Relaxed structures from a DFT study of these cases:
- the reaction In(CF3COO)* + F* + CF3COOH(g) → In(CF3COO)2* + HF(g) at a top In atom (originally bonded to 6 F) on InF3(01-12)
- the reaction In(CF3COO)2* + F* → In vacancy + InF(CF3COO)2(g) at a top In atom (originally bonded to 6 F) on InF3(01-12)
- the reaction In* + 3 F* → In vacancy + InF3(g) at a top In atom (originally bonded to 6 F) on InF3(01-12)
- the reaction In* + 3 F* + 2 CF3COOH(g) → In vacancy + InF(CF3COO)2(g) + 2 HF(g) at a top In atom (originally bonded to 6 F) on InF3(01-12)
- the vacancy left by removing a top In atom (originally bonded to 6 F) and 3 F on InF3(01-12)
- the etch reaction InF3(s) + 2 CF3COOH(g) → InF(CF3COO)2(g) + 2 HF(g) of bulk InF3 (R-3c)
- a top In atom (originally bonded to 6 F) carrying 1 CF3COO (the surface has 1 F fewer) on InF3(01-12)
- a top In atom (originally bonded to 6 F) carrying 2 CF3COO (the surface has 2 F fewer) on InF3(01-12)

They can include metastable forms and reference structures, such as a clean host or a free molecule. Learned potentials proposed many of the starting structures, and made any amorphous part.

A slab (4 C, 76 F, 24 In and 4 O atoms), relaxed in r2SCAN+rVV10 with the first 24 atoms held:
108
Lattice="11.4597 0 0 5.7299 10.2496 0 0 0 30" pbc="T T F"
F 4.925 1.24 6.003
F 10.655 1.24 6.003
F 7.801 6.435 6
F 13.531 6.436 6
F 10.554 8.828 6.565
F 16.284 8.828 6.565
F 7.689 9.105 6.56
F 13.419 9.105 6.56
F 5.389 3.709 6.727
F 11.118 3.709 6.727
F 2.524 3.971 6.723
F 8.254 3.971 6.723
In 0.406 0.037 7.272
In 6.136 0.037 7.272
F 1.966 1.437 7.312
F 7.696 1.437 7.312
In 3.796 2.465 7.317
In 9.526 2.465 7.317
In 6.662 5.218 7.319
In 12.392 5.218 7.319
F 4.825 6.239 7.313
F 10.555 6.239 7.314
In 9 7.645 7.278
In 14.73 7.645 7.277
F 4.712 0.979 8.473
F 10.465 1.012 8.49
F 7.561 6.717 8.463
F 13.294 6.714 8.465
F 9.621 8.36 9.136
F 15.367 8.373 9.121
F 6.77 9.6 9.143
F 12.475 9.554 9.114
F 3.711 3.336 9.201
F 9.477 3.389 9.171
F 6.622 4.304 9.184
F 12.345 4.311 9.199
F 11.571 6.723 10.541
F 5.846 6.769 10.512
F 3.014 0.864 10.601
F 8.721 0.87 10.563
F 5.962 1.762 10.645
F 8.791 5.906 10.626
F 14.529 5.901 10.63
F 11.71 1.745 10.71
In 9.835 2.549 11.034
In 4.1 2.556 11.103
In 6.939 5.101 11.096
In 12.691 5.081 11.122
In 9.805 7.636 11.095
In 15.526 7.655 11.088
In 6.966 10.232 11.145
In 12.653 10.233 11.08
F 13.65 8.456 11.44
F 8.075 3.451 11.627
F 5.1 4.294 11.579
F 7.999 8.506 11.612
F 10.862 9.337 11.605
F 16.618 9.352 11.582
F 2.307 3.406 11.707
F 10.876 4.224 11.667
F 7.056 0.662 13.037
F 4.35 1.735 12.999
F 9.997 1.771 12.977
F 13.026 5.83 13.038
F 7.183 5.988 12.974
F 10.138 6.849 12.999
F 4.449 6.929 13.004
F 1.463 0.629 13.145
F 6.449 3.482 13.698
F 14.826 9.26 13.654
F 12.036 3.447 14.04
F 9.186 9.121 14.227
F 3.706 4.157 14.357
F 8.996 4.225 14.599
F 12.072 8.5 14.677
In 4.95 2.562 14.819
In 10.299 2.666 14.789
In 7.115 5.11 14.849
In 13.27 4.923 14.906
In 15.796 7.859 14.865
F 6.038 9.028 14.854
In 13.355 10.108 14.87
In 10.26 7.473 14.96
In 1.961 0.026 15.07
F 8.711 1.524 15.443
F 11.401 5.824 15.432
F 3.323 1.512 15.546
F 5.643 6.409 15.532
F 8.417 6.592 15.518
F 14.266 6.632 15.482
F 6.008 0.937 15.593
O 11.916 1.363 15.938
F 6.073 3.805 16.138
F 14.692 9.126 16.17
F 13.388 3.831 16.552
C 11.702 2.148 16.931
O 10.791 2.992 16.872
O 10.136 8.322 16.908
O 8.103 9.321 16.936
C 9.13 8.832 17.453
F 2.229 1.601 18.136
C 12.406 1.914 18.28
F 11.776 0.872 18.856
C 9.208 8.882 19.003
F 12.293 2.966 19.067
F 10.05 9.867 19.351
F 9.677 7.732 19.485
F 8.022 9.124 19.549

A slab (4 C, 76 F, 24 In and 4 O atoms), relaxed in r2SCAN+rVV10 with the first 24 atoms held:
108
Lattice="11.4597 0 0 5.7299 10.2496 0 0 0 30" pbc="T T F"
F 4.925 1.24 6.003
F 10.655 1.24 6.003
F 7.801 6.435 6
F 13.531 6.436 6
F 10.554 8.828 6.565
F 16.284 8.828 6.565
F 7.689 9.105 6.56
F 13.419 9.105 6.56
F 5.389 3.709 6.727
F 11.118 3.709 6.727
F 2.524 3.971 6.723
F 8.254 3.971 6.723
In 0.406 0.037 7.272
In 6.136 0.037 7.272
F 1.966 1.437 7.312
F 7.696 1.437 7.312
In 3.796 2.465 7.317
In 9.526 2.465 7.317
In 6.662 5.218 7.319
In 12.392 5.218 7.319
F 4.825 6.239 7.313
F 10.555 6.239 7.314
In 9 7.645 7.278
In 14.73 7.645 7.277
F 4.716 0.971 8.473
F 10.479 1.011 8.491
F 7.547 6.732 8.458
F 13.274 6.73 8.456
F 9.611 8.39 9.128
F 15.361 8.376 9.119
F 6.786 9.594 9.134
F 12.477 9.567 9.124
F 3.708 3.271 9.238
F 9.44 3.348 9.191
F 6.629 4.309 9.183
F 12.355 4.289 9.177
F 5.854 6.803 10.527
F 11.569 6.763 10.506
F 8.717 0.88 10.57
F 8.784 5.936 10.597
F 14.506 5.907 10.576
F 3.021 0.869 10.691
F 5.937 1.757 10.72
F 11.682 1.758 10.754
In 9.805 2.563 11.091
In 6.937 5.124 11.085
In 12.669 5.099 11.077
In 15.506 7.644 11.08
In 9.801 7.659 11.076
In 6.94 10.228 11.117
In 12.66 10.234 11.092
In 4.094 2.562 11.197
F 13.64 8.45 11.448
F 5.081 4.337 11.53
F 10.807 4.314 11.537
F 7.999 8.519 11.616
F 10.869 9.348 11.635
F 16.596 9.338 11.571
F 2.314 3.466 11.723
F 8.041 3.476 11.677
F 7.151 0.675 13.045
F 9.904 1.809 13.04
F 12.957 5.892 12.996
F 7.289 5.998 12.953
F 4.319 6.768 12.957
F 10.168 6.932 13.003
F 1.426 0.6 13.107
F 4.343 1.876 13.182
F 11.98 3.441 13.665
F 6.29 3.641 13.7
F 14.861 9.157 13.667
F 9.192 9.267 14.207
F 6.087 8.543 14.537
F 3.378 3.959 14.683
F 12.151 8.591 14.73
F 9.181 4.156 14.756
In 12.988 4.868 14.805
In 7.296 5.105 14.819
In 15.705 7.627 14.842
In 10.52 2.582 14.873
In 10.3 7.667 14.922
In 13.503 10.177 14.878
In 5.022 2.66 15.017
In 7.434 10.033 14.986
F 8.48 6.676 15.419
F 11.455 0.846 15.479
F 11.368 6.002 15.465
F 5.554 6.134 15.456
F 14.163 6.409 15.533
F 6.07 0.936 15.561
F 8.839 1.557 15.584
O 2.928 1.363 15.803
F 11.978 3.528 16.141
F 14.725 8.979 16.148
F 6.524 3.742 16.167
C 3.176 1.945 16.9
O 9.947 8.396 16.904
O 7.774 9.027 16.859
O 4.154 2.695 17.033
C 8.801 8.552 17.387
F 1.113 1.231 17.887
C 2.313 1.726 18.164
F 2.17 2.864 18.829
F 8.594 6.689 18.787
C 8.635 8.032 18.839
F 2.965 0.848 18.949
F 7.513 8.464 19.402
F 9.668 8.394 19.597

A slab (4 C, 76 F, 24 In and 4 O atoms), relaxed in r2SCAN+rVV10 with the first 24 atoms held:
108
Lattice="11.4597 0 0 5.7299 10.2496 0 0 0 30" pbc="T T F"
F 4.925 1.24 6.003
F 10.655 1.24 6.003
F 7.801 6.435 6
F 13.531 6.436 6
F 10.554 8.828 6.565
F 16.284 8.828 6.565
F 7.689 9.105 6.56
F 13.419 9.105 6.56
F 5.389 3.709 6.727
F 11.118 3.709 6.727
F 2.524 3.971 6.723
F 8.254 3.971 6.723
In 0.406 0.037 7.272
In 6.136 0.037 7.272
F 1.966 1.437 7.312
F 7.696 1.437 7.312
In 3.796 2.465 7.317
In 9.526 2.465 7.317
In 6.662 5.218 7.319
In 12.392 5.218 7.319
F 4.825 6.239 7.313
F 10.555 6.239 7.314
In 9 7.645 7.278
In 14.73 7.645 7.277
F 4.716 0.971 8.473
F 10.478 1.01 8.49
F 7.547 6.732 8.458
F 13.274 6.731 8.455
F 9.612 8.391 9.127
F 15.363 8.375 9.119
F 6.786 9.596 9.135
F 12.477 9.567 9.124
F 3.709 3.27 9.238
F 9.441 3.348 9.191
F 6.63 4.308 9.182
F 12.357 4.289 9.177
F 5.854 6.801 10.526
F 11.569 6.761 10.501
F 8.717 0.879 10.57
F 8.784 5.935 10.595
F 14.506 5.907 10.574
F 3.022 0.868 10.688
F 5.938 1.755 10.72
F 11.684 1.757 10.753
In 9.806 2.562 11.09
In 6.938 5.123 11.084
In 12.67 5.1 11.078
In 15.508 7.643 11.081
In 9.802 7.658 11.075
In 6.941 10.228 11.121
In 12.661 10.233 11.093
In 4.095 2.561 11.197
F 13.639 8.448 11.445
F 5.082 4.335 11.529
F 10.807 4.314 11.534
F 7.998 8.515 11.61
F 10.87 9.346 11.638
F 16.596 9.34 11.568
F 2.316 3.467 11.722
F 8.042 3.475 11.676
F 7.153 0.674 13.046
F 9.91 1.808 13.039
F 12.959 5.894 12.996
F 7.292 5.992 12.954
F 4.32 6.765 12.956
F 10.178 6.924 12.998
F 1.435 0.609 13.107
F 4.342 1.869 13.181
F 11.984 3.449 13.663
F 6.286 3.632 13.7
F 14.86 9.154 13.662
F 9.173 9.241 14.192
F 6.091 8.553 14.496
F 3.383 3.957 14.685
F 9.183 4.154 14.742
F 12.155 8.596 14.737
In 12.997 4.871 14.806
In 7.294 5.094 14.817
In 15.719 7.633 14.839
In 10.525 2.586 14.87
In 10.311 7.667 14.913
In 13.513 10.181 14.878
In 5.019 2.649 15.02
In 7.434 10.039 14.989
F 8.499 6.651 15.423
F 11.453 0.849 15.475
F 11.377 6.008 15.469
F 5.57 6.145 15.457
F 14.175 6.414 15.526
F 6.08 0.935 15.564
F 8.843 1.563 15.584
O 2.948 1.355 15.802
F 11.985 3.532 16.139
F 14.738 8.985 16.145
F 6.523 3.738 16.167
O 7.684 8.986 16.848
C 3.188 1.932 16.906
O 9.872 8.431 16.866
O 4.161 2.688 17.042
C 8.695 8.404 17.299
F 1.116 1.222 17.87
C 2.323 1.696 18.163
F 7.265 6.91 18.457
C 8.433 7.548 18.569
F 9.394 6.642 18.736
F 2.189 2.822 18.85
F 2.959 0.795 18.93
F 8.389 8.331 19.652

A slab (4 C, 76 F, 24 In and 4 O atoms), relaxed in r2SCAN+rVV10 with the first 24 atoms held:
108
Lattice="11.4597 0 0 5.7299 10.2496 0 0 0 30" pbc="T T F"
F 4.925 1.24 6.003
F 10.655 1.24 6.003
F 7.801 6.435 6
F 13.531 6.436 6
F 10.554 8.828 6.565
F 16.284 8.828 6.565
F 7.689 9.105 6.56
F 13.419 9.105 6.56
F 5.389 3.709 6.727
F 11.118 3.709 6.727
F 2.524 3.971 6.723
F 8.254 3.971 6.723
In 0.406 0.037 7.272
In 6.136 0.037 7.272
F 1.966 1.437 7.312
F 7.696 1.437 7.312
In 3.796 2.465 7.317
In 9.526 2.465 7.317
In 6.662 5.218 7.319
In 12.392 5.218 7.319
F 4.825 6.239 7.313
F 10.555 6.239 7.314
In 9 7.645 7.278
In 14.73 7.645 7.277
F 4.705 0.966 8.466
F 10.462 1.007 8.488
F 7.561 6.715 8.466
F 13.306 6.7 8.471
F 9.613 8.356 9.142
F 15.375 8.377 9.115
F 6.77 9.59 9.137
F 12.476 9.563 9.12
F 3.702 3.3 9.223
F 9.475 3.38 9.18
F 6.647 4.293 9.175
F 12.333 4.284 9.178
F 11.554 6.727 10.472
F 5.859 6.774 10.528
F 3.019 0.862 10.638
F 8.717 0.874 10.583
F 8.816 5.889 10.619
F 14.549 5.893 10.613
F 5.922 1.741 10.678
F 11.703 1.732 10.712
In 9.835 2.551 11.049
In 6.961 5.098 11.082
In 12.687 5.107 11.063
In 9.806 7.628 11.105
In 15.529 7.656 11.078
In 6.965 10.22 11.132
In 12.648 10.229 11.094
In 4.082 2.569 11.165
F 13.646 8.445 11.414
F 5.131 4.294 11.541
F 7.982 8.474 11.581
F 10.867 9.312 11.639
F 16.612 9.355 11.589
F 2.268 3.432 11.698
F 8.077 3.447 11.664
F 10.901 4.216 11.674
F 7.04 0.688 13.034
F 10.036 1.782 12.997
F 7.207 5.938 12.98
F 12.998 5.91 12.965
F 10.225 6.756 12.97
F 4.393 6.975 13.014
F 1.489 0.582 13.138
F 4.234 1.807 13.09
F 14.718 9.28 13.685
F 6.355 3.422 13.82
F 3.821 4.361 13.929
F 12.136 3.402 14.051
F 9.081 8.852 14.135
F 8.945 4.09 14.666
In 13.422 4.894 14.723
F 11.999 8.583 14.733
In 10.376 2.651 14.809
F 5.872 9.151 14.838
In 7.062 5.069 14.856
In 10.312 7.354 14.941
In 15.707 7.887 14.88
In 13.292 10.215 14.907
In 4.685 2.705 14.955
In 7.699 10.096 15.018
F 11.57 5.75 15.392
F 3.512 1.082 15.547
F 8.49 6.435 15.529
F 5.71 6.546 15.467
F 6.103 1.217 15.621
F 8.924 1.416 15.558
F 14.319 6.523 15.573
O 12.055 1.318 15.946
F 2.783 3.51 16.03
F 5.846 3.983 16.2
F 14.527 9.065 16.191
O 11.164 3.133 16.787
C 11.969 2.182 16.871
O 10.091 8.199 16.887
O 8.008 9.091 16.883
C 9.041 8.633 17.414
F 2.469 1.453 18.029
C 1.283 2.027 18.197
F 12.905 3.202 18.785
F 11.998 1.242 18.99
C 9.061 8.596 18.966
F 9.34 7.358 19.386
F 10.016 9.421 19.413
F 7.898 8.97 19.486

A molecule (4 C, 7 F, 1 In and 4 O atoms), relaxed in r2SCAN+rVV10:
16
pbc="F F F"
In -1.094 0.34 -0.648
F -2.691 0.824 -1.609
O -0.209 2.006 0.503
C -0.626 1.458 1.555
C -0.323 2.104 2.92
F -1.399 2.067 3.702
F 0.07 3.364 2.785
F 0.659 1.408 3.509
O -1.262 0.37 1.544
O -0.505 -1.776 -0.906
C 0.438 -1.389 -1.641
C 1.368 -2.426 -2.299
F 1.065 -2.51 -3.6
F 1.224 -3.625 -1.749
F 2.64 -2.046 -2.18
O 0.646 -0.171 -1.887
